DFT results

At the HSE06-D3(BJ)//r2SCAN+rVV10 level, the reaction O-BCl2* + NH3 → O-BCl(NH2)* + HCl (co-reactant's ligand exchange; following O-H* + BCl3 → O-BCl2* + HCl; the grafted B is bonded to one O of the surface) on hydroxylated (101) surface of α-cristobalite SiO2, 4.9 OH nm⁻², all single silanols (A = 1.63 nm² per surface cell) (remark: r2SCAN+rVV10 missed its lab check on barriers) shows an activation barrier (from the adsorbed state) of 1.01 eV and a transition-state energy (relative to the separated reactants) of -0.58 eV.

According to HSE06-D3(BJ)//r2SCAN+rVV10, the reaction H* + H* → H2(g) (recombinative desorption) at the two atoms of one dimer (Si-H and Si-H) on otherwise Cl-terminated Si(001)-(2×1) (A = 2.36 nm² per surface cell) (remark: r2SCAN+rVV10 missed its lab check on barriers) has an activation barrier of 2.63 eV and a reverse barrier (from the adsorbed products) of 0.50 eV.